According to r2SCAN, Zr8C3N4 [I4/mmm] (remark: 99% if the elements aren't told apart) has an area fraction of the dominant facet family in the Wulff shape of 67 %.
According to r2SCAN+rVV10, Ba3Ca4Au4 [Immm] has a magnetic moment per atom of 0.00 Bohr magnetons per atom.
At the r2SCAN level, Sc$_6$WO$_{12}$ [R$\bar{3}$] shows a ΔH$_f$ of -3.56 eV per atom. Measurements on Sc6WO12 (R-3) find a formation enthalpy of -6577.2 kJ/mol.
According to r2SCAN, Ba2AgZn3 [Fmmm] has an average volume per atom of 28.6 Å³ per atom.
According to r2SCANh, Cu$_4$ScAl$_3$(SO$_4$)$_8$ [C2/m] has an average volume per atom of 12.9 Å³ per atom.
According to an optimally tuned hybrid (PBE-based), AlNbBr8 [Cmcm] has a tuned short-range exact-exchange mixing parameter of 51.3 % and a position variance ⟨r²⟩ − ⟨r⟩² of the tuning Wannier function of 1.73 Å².
At the r2SCAN level, the neutral W vacancy in wolframite-type MgWO$_4$ (W-rich) shows a defect formation enthalpy ΔH$_f$ of 14.24 eV.
At the r2SCAN level, CaPb$_3$ [Pm$\bar{3}$m] shows a shear modulus of 19 GPa and a Young's modulus of 51 GPa.
At the r2SCAN+rVV10 level, LiSrIn$_4$ [Immm] shows a shear modulus of 25 GPa and a Young's modulus of 62 GPa.
At the r2SCAN+rVV10 level, LiSn$_3$Te$_4$ [I4/mmm] shows an average volume per atom of 29.6 Å³ per atom.
At the r2SCAN level, Ti2RuAl [P4/mmm] shows an area-averaged γ of the equilibrium crystal shape (ECS) of 1.94 J m⁻², an area fraction of the dominant facet family in the Wulff shape of 36.9 %, a particle flatness (Wulff model) of 1.14, an elongation of the equilibrium crystal habit of 1, a sphericity Ψ of the equilibrium particle shape of 0.95 and a ΔE$_f$ (5 nm particle) of -0.317 eV per atom.
According to r2SCAN, YHf$_3$N$_4$ (01$\bar{1}$8) [R$\bar{3}$m] has a H$_2$ adsorption energy ΔE$_{ads}$ in the molecular state from r2SCAN of -0.11 eV.
According to the study of adsorption in HSE06 (starting from r2SCAN+rVV10's structures), AgTa$_2$Te$_4$ (001) [Pm] (slab: large) has a HSE06 adsorption energy of CO of -0.46 eV.
At the r2SCAN level, Ta$_5$N$_6$ (20$\bar{2}$3) [P6$_3$/mcm] shows a surface energy per unit area of 2.31 J m⁻².
According to RPA, on RPBE's structures, MoAl$_2$ (010) [Cmcm] has a ΔE$_{ads}$ of CO at the RPA level of -1.59 eV.
According to r2SCAN, SrWO$_4$ [P4/nbm] (no spin) has an average volume per atom of 14.6 Å³ per atom.
According to PBEsol, ZrPtSi [Pnma] has a ΔH$_f$ of -1.24 eV per atom.
At the DD-r2SCANH with spin-orbit coupling level, BiSb$_3$Se$_6$ [P2$_1$/m] shows a lowest direct band-to-band transition energy minus band gap in DD-r2SCANH of 0.04 eV.
At the r2SCAN+rVV10 level, the neutral Te vacancy in Y$_2$AlTe [Cmcm] shows a net magnetic moment of the vacancy supercell relative to the pristine supercell of 0.00 μ_B.
According to r2SCAN, SmNb2N4 [Pnma] has an average volume per atom of 12.1 Å³ per atom.
According to HSE06, Tb$_3$GaS$_2$ [C2/m] has an average volume per atom of 22.9 Å³ per atom.
At the r2SCAN+U level, a neutral O vacancy in SrMnGe2O6 [C2/c] (O-rich) shows a defect formation enthalpy ΔH$_f$ of 3.56 eV.
According to r2SCAN, BaCu3O4 [Cmmm] has an elongation of the equilibrium crystal habit of 1.06, a particle flatness (Wulff model) of 1.625, an area fraction of the dominant facet family in the Wulff shape of 54 %, an area-averaged γ of the equilibrium crystal shape (ECS) of 0.74 J m⁻², a ΔE$_f$ (5 nm particle) of -1.212 eV per atom and a sphericity Ψ of the equilibrium particle shape of 0.88.
According to r2SCAN, CdGe2O5 [P-1] has an average volume per atom of 11.2 Å³ per atom.